Simulation summary

Compound	Case	Method	Remark	Initial-state ΔBE(O 1s) vs. the O mean in the defect-free film [eV]	Initial-state ΔBE(O 1s) vs. the same atom without the defect [eV]
InGaZnO$_{4}$ with an amorphous structure	O atom (bonded to 1 In, 2 Ga and 1 Zn; to 2 Ga and 1 Zn without the defect; 3.08 Å from the defect) at interstitial H (charge -1; as a hydroxyl; nearest metals Ga at 2.4 Å, Ga at 2.5 Å, Ga at 2.7 Å, In at 2.8 Å and Ga at 2.9 Å)	DFT (r2SCAN)	not checked against measurements; a learned potential made the glass; it may ionize in a larger cell; metals trap two of the electrons, and in HSE06 such forms are almost never as stable as charge +1; without the cell's charged background, about 0.2 eV higher per unit of positive charge; with the core hole its sign may differ	0.41	-0.19